Computed values

Task: estimate the optB88-vdW//rev-vdW-DF2 result for the elementary step cyclo[CH(O)CHCHCHCHCHCHCH]* → cyclo[C(O)CHCHCHCHCHCHCH]* + H* on the Cu(111) surface (remark: the same calculation in rev-vdW-DF2 missed its lab check).
Answer: activation barrier from the adsorbed reactant 0.70 eV

Q: What does RPBE//rev-vdW-DF2 give for the reaction CH3N(C)CHCN(C)CH3* → CH3N(C)CHC* + CH3NC* on Co(0001)?
A: The activation barrier from the adsorbed reactant is 0.88 eV.

Q: What does r2SCAN+rVV10//rev-vdW-DF2 give for the reaction Ni(dmap)2* → Ni(CH3N(CH3)CHCH(CH3)O)(dmap)* + H* on Ni/Si-terminated NiSi(111) (dmap: 1-dimethylamino-2-propoxide) (remark: the same calculation in rev-vdW-DF2 missed its lab check; the surface itself rearranges; DFT didn't follow the whole path)?
A: The activation barrier from the adsorbed reactant is 2.32 eV and the energy of the transition state relative to the gas-phase reactant is -0.69 eV.

Q: What does RPBE//rev-vdW-DF2 give for the reaction cyclo[CH2CH2CH2CHCH]* → cyclo[CH2CH2CHCHCH]* + H* on Al/Co-terminated CoAl(110)?
A: The activation barrier from the adsorbed reactant is 0.60 eV and the energy of the transition state relative to the gas-phase reactant is 0.40 eV.

Task: estimate the r2SCAN+rVV10//rev-vdW-DF2 result for the reaction MoCp2* → Mo(Cp)* + (Cp)* on Si-terminated Mo3Si(110) (remark: the same calculation in rev-vdW-DF2 missed its lab check).
Answer: activation barrier from the adsorbed reactant 0.24 eV

Q: What does r2SCAN+rVV10//rev-vdW-DF2 give for the reaction NiCp(NO)* → Ni(cyclo[CCHCHCHCH])(NO)* + H* on Al/Ni-terminated NiAl(110) (remark: the same calculation in rev-vdW-DF2 missed its lab check)?
A: The activation barrier from the adsorbed reactant is 1.52 eV and the energy of the transition state relative to the gas-phase reactant is -0.98 eV.

Q: What does r2SCAN+rVV10//rev-vdW-DF2 give for the reaction Rh(CH2CHCHCH2)(Cp)* → Rh(Cp)* + CH2CHCHCH2* on Rh(211) (remark: the same calculation in rev-vdW-DF2 missed its lab check; DFT didn't follow the whole path; the slab's lower magnetic state isn't used)?
A: The activation barrier from the adsorbed reactant is 0.08 eV and the energy of the transition state relative to the gas-phase reactant is -4.30 eV.

Task: estimate the RPBE//rev-vdW-DF2 result for cleavage of hydrogen from surface-bound SiH2N(CH3)2, with SiHN(CH3)2 and H both staying adsorbed, on NiSi2(111) terminated by silicon.
Answer: activation barrier from the adsorbed reactant 0.63 eV

Task: estimate the rev-vdW-DF2 result for the reaction Al(CH3CH(CH2)CH3)2(CH3)* → Al(CH3CH(CH2)CH3)(CH3)* + CH3CH(CH2)CH3* on Al-terminated Al3Ti(110) (remark: this method missed its lab check).
Answer: activation barrier from the adsorbed reactant 0.28 eV and energy of the transition state relative to the gas-phase reactant -0.77 eV

Task: estimate the optB88-vdW//rev-vdW-DF2 result for the reaction Ru(hfac)(CO)* → Ru(CO)* + hfac* on Ru(0001) (hfac: hexafluoroacetylacetonate) (remark: the same calculation in rev-vdW-DF2 missed its lab check; the saddle has no imaginary mode on a rigid slab).
Answer: activation barrier from the adsorbed reactant 0.67 eV

Task: estimate the r2SCAN+rVV10//rev-vdW-DF2 result for the formation of 2 NH2* from N2H4* on Mo(110) at a precoverage of 12.5 NH nm⁻² (cell cross-section 1.12 nm^2) (remark: the same calculation in rev-vdW-DF2 missed its lab check on clean surfaces' barriers; the barrier may be too high, as the path starts above the reactants' lowest state).
Answer: activation barrier from the adsorbed reactant 1.24 eV, reverse activation barrier from the separately adsorbed products 3.75 eV, energy of the transition state relative to the gas-phase reactant 0.36 eV and energy of the transition state less that on the clean surface, both relative to the gas 1.85 eV

Q: What does RPBE//rev-vdW-DF2 give for cleavage of chlorine from surface-bound MoCl3, with MoCl2 and Cl both staying adsorbed, on Mo5Si3(110) terminated by silicon?
A: The activation barrier from the adsorbed reactant is 0.66 eV.

Task: estimate the rev-vdW-DF2 result for the reaction SiCl4* → SiCl3* + Cl* on Si-terminated PtSi(011) (axes b < a < c) (remark: this method missed its lab check).
Answer: activation barrier from the adsorbed reactant 0.52 eV and energy of the transition state relative to the gas-phase reactant 0.13 eV

Q: What does rev-vdW-DF2 give for the dissociation step CH2CC(ad) → CH2C(ad) + C(ad) on β-Mo2N(001) with mixed Mo/N termination (remark: this method missed its lab check; the program warned about an electronic state)?
A: The activation barrier from the adsorbed reactant is 1.71 eV.

Task: estimate the RPBE//rev-vdW-DF2 result for the reaction TiCpCl3* → TiCpCl2* + Cl* on Al-terminated γ-TiAl(110) (remark: may include the slab's own magnetism; only an estimate, as no saddle converged).
Answer: activation barrier from the adsorbed reactant 0.37 eV and energy of the transition state relative to the gas-phase reactant 0.15 eV

Q: What does rev-vdW-DF2 give for loss of a C atom from CNH2* to give NH2* + C* on an Al-terminated θ-CuAl2(001) slab (remark: this method missed its lab check)?
A: The activation barrier from the adsorbed reactant is 0.81 eV.

Q: What does RPBE//rev-vdW-DF2 give for cleavage of hydrogen from surface-bound CH3C(CH3)N, with CH3C(CH2)N and H both staying adsorbed, on TaSi2(10-12) terminated by silicon?
A: The activation barrier from the adsorbed reactant is 1.51 eV.

Task: estimate the RPBE//rev-vdW-DF2 result for CCCCC(ads) → CCC(ads) + C2(ads) on Al3Ta(110) with Al termination.
Answer: activation barrier from the adsorbed reactant 1.10 eV

Task: estimate the RPBE//rev-vdW-DF2 result for the reaction CH3OH* → CH2OH* + H* on Si-terminated hexagonal MoSi2(10-11).
Answer: activation barrier from the adsorbed reactant 1.58 eV and energy of the transition state relative to the gas-phase reactant 1.54 eV

Task: estimate the rev-vdW-DF2 result for the reaction cyclo[CH(SiH)CHCHCHCH]* → cyclo[CH(Si)CHCHCHCH]* + H* on Si-terminated C49-TiSi2(021) (axes a < c < b) (remark: this method missed its lab check).
Answer: activation barrier from the adsorbed reactant 0.62 eV

Q: What does r2SCAN+rVV10//rev-vdW-DF2 give for the surface reaction cyclo[C(CH2CH3)(O)CHCHCHCH](ads) → EtCp(ads) + O(ads) on Ni(111) (remark: the same calculation in rev-vdW-DF2 missed its lab check)?
A: The activation barrier from the adsorbed reactant is 0.39 eV.

Q: What does RPBE//rev-vdW-DF2 give for cleavage of hydrogen from surface-bound Ru(C2H5)Cl3, with Ru(C2H4)Cl3 and H both staying adsorbed, on RuAl(100) terminated by aluminum?
A: The activation barrier from the adsorbed reactant is 1.63 eV.

Task: estimate the optB88-vdW//rev-vdW-DF2 result for the surface reaction CpAl(CH3CH(CH2)CH3)2(ads) → Al(CH3CH(CH2)CH3)2(ads) + Cp(ads) on Al/Sc-terminated Al3Sc(111) (remark: the same calculation in rev-vdW-DF2 missed its lab check).
Answer: activation barrier from the adsorbed reactant 0.06 eV and energy of the transition state relative to the gas-phase reactant -1.61 eV

Task: estimate the RPBE//rev-vdW-DF2 result for cleavage of hydrogen from surface-bound COH, with CO and H both staying adsorbed, on NbSi2(10-12) terminated by silicon.
Answer: activation barrier from the adsorbed reactant 0.58 eV

Task: estimate the rev-vdW-DF2 result for the reaction TiBr4* → TiBr3* + Br* on Si-terminated TiSi(210) (axes b < c < a) (remark: this method missed its lab check).
Answer: activation barrier from the adsorbed reactant 0.13 eV and energy of the transition state relative to the gas-phase reactant -2.39 eV

Q: What does rev-vdW-DF2 give for CH2CH(CH2)O* dissociation to CH2CH(CH)O* + H* at the (111) surface of iridium (remark: this method missed its lab check)?
A: The activation barrier from the adsorbed reactant is 0.83 eV.

Task: estimate the r2SCAN+rVV10//rev-vdW-DF2 result for CNH* dissociation to CN* + H* at the (110) surface of tungsten (remark: the same calculation in rev-vdW-DF2 missed its lab check).
Answer: activation barrier from the adsorbed reactant 1.06 eV

Task: estimate the optB88-vdW//rev-vdW-DF2 result for Ti(NH)F3* → TiNF3* + H* on N/Ti-terminated TiN(100) (remark: the same calculation in rev-vdW-DF2 missed its lab check).
Answer: activation barrier from the adsorbed reactant 1.50 eV

Task: estimate the r2SCAN+rVV10//rev-vdW-DF2 result for TaCl2* + NH3* formation from Ta(NH3)Cl2* on the (10-11) plane of ε-TaN with a terminating N layer (remark: the same calculation in rev-vdW-DF2 missed its lab check; the barrier may be too low, as DFT didn't follow the whole path).
Answer: activation barrier from the adsorbed reactant 0.42 eV

Task: estimate the r2SCAN+rVV10//rev-vdW-DF2 result for the reaction (EtCp)* → cyclo[C(CHCH3)CHCHCHCH]* + H* on Ru/Si-terminated CsCl-type RuSi(110) (remark: the same calculation in rev-vdW-DF2 missed its lab check).
Answer: activation barrier from the adsorbed reactant 0.62 eV

Q: What does RPBE//rev-vdW-DF2 give for the surface reaction O2_ads → 2 O_ads at the Co/Si-terminated (100) surface of CoSi (remark: it probably has a faster way to split)?
A: The activation barrier from the adsorbed reactant is 0.08 eV and the energy of the transition state relative to the gas-phase reactant is -1.60 eV.

Q: What does optB88-vdW//rev-vdW-DF2 give for cyclo[C(CHCH3)CHCHCHCH](ads) → cyclo[C(CHCH2)CHCHCHCH](ads) + H(ads) on the Ni-terminated (100) surface of δ-Ni2Si, indexed with b < a < c (remark: the same calculation in rev-vdW-DF2 missed its lab check)?
A: The activation barrier from the adsorbed reactant is 0.78 eV and the energy of the transition state relative to the gas-phase reactant is -1.78 eV.